DFT results

Formula & Symmetry & Functional & Remark & Density of states within about 0.2 eV of the Fermi level [states/eV per atom] \\
\hline
InTa3Bi5 & P6/mmm & DFT-HSE06 & doubtful: the k-mesh, or the interpolation on it, may be too coarse & 0.421 \\
monoclinic Hf$_2$S$_3$ & C2/m, #12 & DFT-HSE06 & - & 0.336 \\